Calculated properties

- Ca5Mg4Y [P4/mmm], (110) surface, 8.2 Å film: DFT (r2SCAN) average nearest-neighbor distance 3.348 Å, film thickness measured between the outermost atomic centers 5.611 Å, separation of the closest pair of atoms 3.222 Å